Crystal & Symmetry & System & Method & Result & measured \\
\hline
silver aluminium sulfide & No. 33 & ε_[001] = +1.5%, uniaxial & HSE12s & calculated minimum vertical band gap 3.417 eV; strain energy E$_{s}$ 1.309 meV/atom; stress along the uniaxial loading direction (positive for tension) 1.322 GPa & unstrained AgAlS2 (chalcopyrite, I-42d): band gap = 3.13 eV \\
MgCd2P2 & P-3m1 & - & SevenNet-0 (machine-learned potential) & V/N 21.1 Å³ per atom & - \\
TiPd$_{7}$ & No. 187 & - & r2SCAN & D$_{calc}$ 11.05 g/cm3; mean distance to the closest neighbouring atom 2.742 Å; lattice parameter along the a axis 5.545 Å; c lattice constant 4.472 Å; average Pd-site bond length (12 nearest neighbors) 2.762 Å & - \\
Sr$_{2}$Ni$_{2}$As$_{2}$N & No. 12 & ε_[001] = +2%, uniaxial & HSE06 & calculated bandgap 0.00 eV & - \\